## CaGa2Sb2O7 (R32, no. 155)
r2SCAN results
average electron effective mass: 0.90 m_e

## MgZn2S2Te (Imm2, no. 44)
r2SCAN results
average electron effective mass: 0.20 m_e